Calculated properties

Calculations on the gas-phase reaction Sb(NHMe)3 → Sb(NHMe)2 + NHMe with PBE0-D3(BJ) yield a d(Sb-N) to the leaving ligand in the reactant of 2.032 Å, a summed Wiberg-Mayer bond order to the departing ligand of 0.83, a relaxed force constant of the dissociating bond of 256 N/m, a q_Bader(LG), reactant (LG = leaving group) of -0.52 e and an electronic bond dissociation energy without fragment relaxation of 280 kJ/mol. Calculations on the gas-phase reaction SbH2(NMe2) → SbH2 + NMe2 with PBE0-D3(BJ) yield a d(Sb-N) to the leaving ligand in the reactant of 2.033 Å, a summed Wiberg-Mayer bond order to the departing ligand of 0.87, a relaxed force constant of the dissociating bond of 251 N/m, a q_Bader(LG), reactant (LG = leaving group) of -0.51 e and an electronic bond dissociation energy without fragment relaxation of 209 kJ/mol.